Computed values

PBEsol predicts that monoclinic (P21/c) ZrO2 with Ga on 12.5% of the cation sites and compensating vacancies on 3.12% of the O sites (clamped to the polar phase's (111) plane at 0% biaxial strain, in its own lowest orientation, one quasi-random Zr28Ga4O62 cell) (remark: not checked against measurements) has a mean static relative permittivity at constant strain of 25.5, an ε_r,⊥ (static, clamped), long axis ~55° and twofold axis ~55° to the film's normal, normal within its acute angle of 22.1, a direction-averaged optical permittivity of 5.12, an ε_min^S (static, smallest principal value) of 18.0, a middle principal static relative permittivity at fixed strain of 23.6 and a highest principal static k value at fixed strain of 34.9. HSE06 predicts that tetragonal P42/nmc Hf0.75Zr0.25O2 with Ca substituting 6.25% of the cation sites and charge-compensating vacancies on 3.12% of the O sites (cell and ions relaxed to zero stress, single Hf23Zr7Ca2O62 SQS cell) (remark: the same calculation in r2SCAN+rVV10 missed its lab check; the tetragonal cell is distorted, and is tetragonal only on average; linear only in small fields) has a mean static relative permittivity at constant strain of 33.5, an ε_min^S (static, smallest principal value) of 24.9, a middle principal static relative permittivity at fixed strain of 31.9 and a highest principal static k value at fixed strain of 43.7. PBEsol gives ZrO2 with the monoclinic P21/c structure and dual cation substitution by Ba (3.12%) and Mo (3.12%) (cell and ions relaxed to zero stress, single Zr30BaMoO64 SQS cell) a mean static relative permittivity at constant strain of 22.5, an ε_min^S (static, smallest principal value) of 18.2, a middle principal static relative permittivity at fixed strain of 23.6 and a highest principal static k value at fixed strain of 25.7. LDA gives perovskite CaTiO3:Nd,Al (3 Nd_Ca + 3 Al_Ti per 8 f.u.) (constant-strain, single-domain values at 0 K for one stress-free quasirandom P1 structure, pseudocubic axes ordered a ≤ b ≤ c) (remark: the same calculation in r2SCAN+rVV10 missed its lab check; the perovskite cell's tilts and polarity may come from its cation order; the cell is polar, so this may be a frozen ferroelectric's response; r2SCAN+rVV10 overestimates undoped CaTiO3's permittivity) a mean zero-frequency dielectric permittivity ε(0) of 50.6, a static dielectric tensor component ε_aa of 54.5, a zero-frequency dielectric constant for E ∥ b of 61.2 and a c-axis static dielectric constant of 36.2. r2SCAN+rVV10 with PBEsol's Born charges and ε∞ predicts that perovskite CaTiO3:Nd,Al (4 Nd_Ca + 4 Al_Ti per 8 f.u.) (constant-strain, single-domain values at 0 K for one stress-free quasirandom P1 structure, pseudocubic axes ordered a ≤ b ≤ c) (remark: this method missed its lab check; the perovskite cell's tilts and polarity may come from its cation order; the cell is polar, so this may be a frozen ferroelectric's response; r2SCAN+rVV10 overestimates undoped CaTiO3's permittivity) has a mean zero-frequency dielectric permittivity ε(0) of 38.5, a static dielectric tensor component ε_aa of 41.0, a zero-frequency dielectric constant for E ∥ b of 34.0 and a c-axis static dielectric constant of 40.4. PBEsol gives perovskite BaTiO3 with 1 Bi for Ba and 1 Sc for Ti in 8 formula units (one quasi-random cell, stress-free, space group R3m, pseudocubic axes a ≤ b ≤ c, single domain at 0 K and fixed strain) (remark: the same calculation in r2SCAN+rVV10 missed its lab check; the cell is polar, so this may be a frozen ferroelectric's response) a mean zero-frequency dielectric permittivity ε(0) of 50.6, a static dielectric tensor component ε_aa of 50.6, a zero-frequency dielectric constant for E ∥ b of 50.6 and a c-axis static dielectric constant of 50.6. LDA predicts that monoclinic HfO2 (P21/c) with Ca on 3.12% of its metal sites, 1.56% of its O sites vacant as charge compensation and an extra 1.56% vacant without it (cell and ions relaxed to zero stress, single Hf31CaO62 SQS cell) (remark: not checked against measurements) has a mean static relative permittivity at constant strain of 17.5, a direction-averaged optical permittivity of 5.13, an ε_min^S (static, smallest principal value) of 14.4, a middle principal static relative permittivity at fixed strain of 18.2 and a highest principal static k value at fixed strain of 19.7. HSE06 predicts that monoclinic ZrO2, space group P21/c, doped with holmium (6.25% of cation sites) and containing 1.56% compensating oxygen vacancies (cell and ions relaxed to zero stress, single Zr30Ho2O63 SQS cell) has a mean static relative permittivity at constant strain of 19.0, an ε_min^S (static, smallest principal value) of 16.4, a middle principal static relative permittivity at fixed strain of 19.5 and a highest principal static k value at fixed strain of 21.1. r2SCAN+rVV10 predicts that Ca,W-codoped polar orthorhombic HfO2 (Pca2₁) with 6.25% Ca and 6.25% W on the cation sites (cell and ions relaxed to zero stress, single Hf28Ca2W2O64 SQS cell) has a mean static relative permittivity at constant strain of 22.4, an ε_a at fixed strain (static, long axis) of 19.8, a static dielectric constant along b at fixed strain of 24.4 and an ε_cc(0) at fixed strain, c being the polar axis of 23.0. LDA predicts that HfO2 with the monoclinic P21/c structure and dual cation substitution by Sr (6.25%) and Mo (6.25%) (cell and ions relaxed to zero stress, single Hf28Sr2Mo2O64 SQS cell) has a mean static relative permittivity at constant strain of 19.7, an ε_min^S (static, smallest principal value) of 15.9, a middle principal static relative permittivity at fixed strain of 20.8 and a highest principal static k value at fixed strain of 22.4. LDA predicts that monoclinic ZrO2, space group P21/c, doped with europium (12.5% of cation sites) and containing 3.12% compensating oxygen vacancies (cell and ions relaxed to zero stress, single Zr28Eu4O62 SQS cell) has a mean static relative permittivity at constant strain of 19.3, an ε_min^S (static, smallest principal value) of 16.6, a middle principal static relative permittivity at fixed strain of 19.9 and a highest principal static k value at fixed strain of 21.6. PBEsol predicts that La,Si-codoped t-HfO2 (P42/nmc) with 12.5% La and 6.25% Si on the cation sublattice and 3.12% of O sites vacant for charge compensation (cell and ions relaxed to zero stress, single Hf26La4Si2O62 SQS cell) (remark: the same calculation in r2SCAN+rVV10 missed its lab check; the tetragonal cell is distorted, and is tetragonal only on average) has a mean static relative permittivity at constant strain of 26.3, an ε_min^S (static, smallest principal value) of 24.2, a middle principal static relative permittivity at fixed strain of 26.4 and a highest principal static k value at fixed strain of 28.4. r2SCAN predicts that tetragonal P42/nmc ZrO2 with Sc substituting 12.5% of the cation sites and charge-compensating vacancies on 3.12% of the O sites (ε_xx = ε_yy = 0% referred to the polar phase's (111) plane, this phase's own lowest-energy orientation, one SQS realization, Zr28Sc4O62) (remark: the same calculation in r2SCAN+rVV10 missed its lab check) has a mean static relative permittivity at constant strain of 44.6, a zero-frequency out-of-plane permittivity, strain-clamped, with the fourfold axis roughly 55° from the film normal of 40.3, an ε_min^S (static, smallest principal value) of 21.0, a middle principal static relative permittivity at fixed strain of 53.2 and a highest principal static k value at fixed strain of 59.6. r2SCAN predicts that tetragonal (P42/nmc) ZrO2 with Mg on 6.25% of the cation sites and W on 6.25% of the cation sites (stress-free, one quasi-random Zr28Mg2W2O64 cell) (remark: the same calculation in r2SCAN+rVV10 missed its lab check; the tetragonal cell is distorted, and is tetragonal only on average) has a mean static relative permittivity at constant strain of 48.7, an ε_min^S (static, smallest principal value) of 19.7, a middle principal static relative permittivity at fixed strain of 52.5 and a highest principal static k value at fixed strain of 74.0. PBEsol gives polar orthorhombic (Pca21) Hf0.25Zr0.75O2 with Gd on 6.25% of the cation sites and compensating vacancies on 1.56% of the O sites (stress-free, one quasi-random Zr23Hf7Gd2O63 cell) a mean static relative permittivity at constant strain of 25.6, an ε_a at fixed strain (static, long axis) of 22.0, a static dielectric constant along b at fixed strain of 27.3 and an ε_cc(0) at fixed strain, c being the polar axis of 27.4. r2SCAN+rVV10 with PBEsol's Born charges and ε∞ predicts that perovskite SrZrO3:Y,F (1 Y_Zr + 1 F_O per 8 f.u.) (lowest-energy config. found, stress = 0, SG P1, pseudocubic a ≤ b ≤ c, single domain, 0 K, const. strain) (remark: this method missed its lab check; the cell is polar, so this may be a frozen ferroelectric's response) has a mean zero-frequency dielectric permittivity ε(0) of 32.0, a static dielectric tensor component ε_aa of 35.7, a zero-frequency dielectric constant for E ∥ b of 29.9 and a c-axis static dielectric constant of 30.4. r2SCAN+rVV10 gives Ca/Ta co-doped tetragonal HfO2 (P42/nmc) with 3.12% Ca and 6.25% Ta on the cation sites (cell and ions relaxed to zero stress, single Hf29Ta2CaO64 SQS cell) (remark: this method missed its lab check; the tetragonal cell is distorted, and is tetragonal only on average) a mean static relative permittivity at constant strain of 28.1, an ε_min^S (static, smallest principal value) of 23.7, a middle principal static relative permittivity at fixed strain of 29.5 and a highest principal static k value at fixed strain of 31.2. LDA gives Ba,W-codoped polar orthorhombic HfO2 (Pca2₁) with 3.12% Ba and 3.12% W on the cation sites (cell and ions relaxed to zero stress, single Hf30BaWO64 SQS cell) a mean static relative permittivity at constant strain of 23.0, an ε_a at fixed strain (static, long axis) of 20.6, a static dielectric constant along b at fixed strain of 25.7 and an ε_cc(0) at fixed strain, c being the polar axis of 22.6. LDA predicts that tetragonal (P42/nmc) Hf0.5Zr0.5O2 with La on 6.25% of the cation sites and Ta on 6.25% of the cation sites (clamped to the polar phase's (001) plane at +2% biaxial strain, in its own lowest orientation, one quasi-random Hf14Zr14La2Ta2O64 cell) (remark: the same calculation in r2SCAN+rVV10 missed its lab check; the tetragonal cell is distorted, and is tetragonal only on average) has a mean static relative permittivity at constant strain of 19.9, a static κ normal to the film at fixed strain, in-plane fourfold axis of 22.3, an ε_min^S (static, smallest principal value) of 14.7, a middle principal static relative permittivity at fixed strain of 21.0 and a highest principal static k value at fixed strain of 24.1. r2SCAN+rVV10 predicts that monoclinic HfO2, space group P21/c, anion-doped with nitrogen (3.12% of anion sites) and containing 1.56% compensating oxygen vacancies (constrained to polar-phase (001) (ε_biaxial = 0%), own most stable orientation, Hf32O61N2 per cell) (remark: not checked against measurements) has a mean static relative permittivity at constant strain of 17.2, a clamped static out-of-plane κ for the long axis along the film normal and the 2-fold axis in the film plane of 14.9, a direction-averaged optical permittivity of 4.67, an ε_min^S (static, smallest principal value) of 14.5, a middle principal static relative permittivity at fixed strain of 18.5 and a highest principal static k value at fixed strain of 18.6. r2SCAN+rVV10 predicts that cation–anion codoped Pca2₁ Hf0.5Zr0.5O2 (Al on 3.12% of cation sites, H on 1.56% of anion sites) (cell and ions relaxed to zero stress, single Zr16Hf15AlO63H SQS cell) has a mean static relative permittivity at constant strain of 22.8, an ε_a at fixed strain (static, long axis) of 19.7, a static dielectric constant along b at fixed strain of 24.7 and an ε_cc(0) at fixed strain, c being the polar axis of 24.0. HSE06 predicts that HfO2 with the monoclinic P21/c structure and dual cation substitution by Mg (3.12%) and W (3.12%) (cell and ions relaxed to zero stress, single Hf30MgWO64 SQS cell) has a mean static relative permittivity at constant strain of 17.6, an ε_min^S (static, smallest principal value) of 14.6, a middle principal static relative permittivity at fixed strain of 18.1 and a highest principal static k value at fixed strain of 20.0. LDA predicts that La,Y-codoped m-HfO2 (P21/c), 3.12% La and 3.12% Y per cation site, compensating V_O on 1.56% of O sites (cell and ions relaxed to zero stress, single Hf30LaYO63 SQS cell) has a mean static relative permittivity at constant strain of 17.8, an ε_min^S (static, smallest principal value) of 14.9, a middle principal static relative permittivity at fixed strain of 18.6 and a highest principal static k value at fixed strain of 19.9. r2SCAN+rVV10 with PBEsol's Born charges and ε∞ predicts that a perovskite-type BaTiO3/BaSnO3 superlattice with (110) interfaces (superlattice of 1 and 1 alternating cation planes, stress-free, P4mm, pseudocubic a ≤ b, clamped single domain at 0 K) (remark: this method missed its lab check) has a mean zero-frequency dielectric permittivity ε(0) of 25.8, a static dielectric constant along the stacking direction of 29.0, a static dielectric tensor component ε_aa of 29.0, a zero-frequency dielectric constant for E ∥ b of 29.0 and a c-axis static dielectric constant of 19.3.